Computed values

| crystal | system | functional | remark | result |
|---|---|---|---|---|
| amorphous SiO$_{2}$ with 4.1 OH/nm² | reaction Ru(acac)2(CO)2 → Ru(acac)2(CO)* + CO (Ru(acac)2(CO)2 = bis(acetylacetonato)dicarbonylruthenium) at a full inhibitor layer of acetic acid (bound by AcOH + OH* → C2H3O2* + H2O; 3.4 per nm²), less one molecule per cell,, 1.45 nm² periodic slab model | optB88-vdW//r²SCAN+rVV10 | not checked against measurements; one patch of a glass that a learned potential made; the slab has a lower form | transition-state energy referenced to the reactants at infinite separation 0.82 eV; activation energy E$_{a}$ referenced to the adsorbed state 2.10 eV; inhibitor-induced shift in transition-state energy (inhibited minus uninhibited surface, each at its best site) 0.35 eV; reaction energy to the adsorbed products, relative to the separated reactants 0.18 eV; reaction energy from the separated reactants to the separated products 0.52 eV |
| bare Ru(0001) | reaction [C5H14NSi]* + SiH2(NEt2)2 → NEt2* + [C5H14NSi]SiH2(NEt2)* (SiH2(NEt2)2 = bis(diethylamino)silane) at a full inhibitor layer of (dimethylamino)trimethylsilane (bound by SiMe3(NMe2) → SiC5H14N* + ½ H2; 1.9 per nm²), 1.57 nm² cell | optB88-vdW//r²SCAN+rVV10 | not checked against measurements; from a constrained structure, not a true saddle | transition-state energy referenced to the reactants at infinite separation 2.58 eV; activation energy E$_{a}$ referenced to the adsorbed state 3.28 eV |